Simulation summary

crystal  space group  method  magnetic moment [μB per atom]
intermetallic LiAg₂  P-3m1  r2SCAN+rVV10  0.00
Na2MgGeS4  I-4  rev-vdW-DF2  0.00
As1 I1 Sr2  R-3m  hybrid DFT (HSE06)  0.00
ScB  P63/mmc  r2SCAN+rVV10  0.00
lanthanum oxide iodide  P4/nmm  optB86b-vdW  0.00
niobium nickel phosphide (Nb₄NiP)  P4/nbm  DFT (r2SCAN)  0.00
HgICl  Pmm2  HSE06+D3  0.00
copper indium iodide (CuInI₄)  P-43m  r2SCAN+rVV10  0.00
Ba1 S3 Te1  Pnma  DFT (r2SCAN)  0.00
RbPt2S3  R-3m  r2SCAN+rVV10  0.00
lanthanum actinium aluminum oxide (LaAcAl₂O₆)  Pmma  DFT (r2SCAN)  0.00
silver hexacyanoiridate(III)  P-31m  DFT (r2SCAN)  0.00
intermetallic K₅Hg₃  P6₃/mcm  r2SCAN+rVV10  0.00
potassium sodium lithium telluride (K₂Na₂Li₂Te₅)  Imm2  DFT (r2SCAN)  0.00
zinc molybdenum oxide  Fd-3m  DFT (r2SCAN)  0.00
calcium beryllium carbide (CaBeC)  P4/nmm  DFT (r2SCAN)  0.00
B4 N1 Zr3  R-3m  DFT (r2SCAN)  0.00
Cu2TeBr6  R-3  r2SCAN+rVV10  0.00
InHBr2  Immm  DFT (r2SCAN)  0.00
zirconium beryllium boride (ZrBeB₄)  Cmmm  DFT (r2SCAN)  0.00
CuPt-ordered Ga₂AsP  R3m  DFT (r2SCAN)  0.00
schafarzikite-type zinc antimonite  -  DFT (r2SCAN)  0.00
indium zirconium chloride (In₂ZrCl₆)  P-31m  r2SCAN+rVV10  0.00
As1 Au1 Ge1  P2₁3  r2SCAN+rVV10  0.00